Simulation summary

r2SCAN+rVV10 predicts that the (010) face of ordered Ca₃Sb₁.₅P₀.₅ (P2₁/c) (terminated by Ca over Ca and CaSb) has a calculated band gap at the surface of 1.27 eV. r2SCAN gives the (201) face of EuMo₂O₈Tl (P4/nnc) (terminated by O (out of Mo₂O₂) over O, a half-occupied layer of Mo₂O₂, O, O, TlEu, O, O, O, Mo₂O (out of Mo₂O₂) and O) a calculated band gap at the surface of 0.47 eV. r2SCAN predicts that the (001) face of R-niobium(V) oxide (terminated by O over Nb) has a calculated band gap at the surface of 2.73 eV. r2SCAN gives the (10-1) face of O₂₀Sn₉Ti (C2/m) (terminated by 5 O over TiSn₉O₁₀) a calculated band gap at the surface of 1.61 eV. r2SCAN+rVV10 predicts that the (111) face of vacancy-ordered double perovskite cesium chloroplatinate (terminated by Cs over 3 Cl) has a calculated band gap at the surface of 2.17 eV. r2SCAN+rVV10 predicts that the (001) face of C₂₄H₂₂Na₂O₁₂P₄ (P-1) (terminated by Na over O) has a calculated band gap at the surface of 3.12 eV. r2SCAN+rVV10 predicts that the (100) face of GeS₃Sn (P2₁/c) (terminated by S over Ge) has a calculated band gap at the surface of 1.64 eV. r2SCAN predicts that the (010) face of CdF₇RbZr (Cmcm) (terminated by a half-occupied layer of Rb over F) has a calculated band gap at the surface of 5.58 eV. r2SCAN+U gives the (001) face of O₈Sc₂V₃ (P-1) (terminated by Sc over 2 O) a calculated band gap at the surface of 0.67 eV. r2SCAN predicts that the (11-20) surface of rhombohedral LaAlO3 (R-3c) (ending in 2 O over O) has a calculated band gap at the surface of 4.11 eV. r2SCAN+U gives the (100) face of AlO₈TiW₂ (P-1) (terminated by 3 O over O) a calculated band gap at the surface of 1.44 eV. r2SCAN+rVV10 predicts that the (110) face of Ag₂SSnTe₂ (Cmc2₁) (terminated by SnTeS over Ag) has a calculated band gap at the surface of 0.17 eV.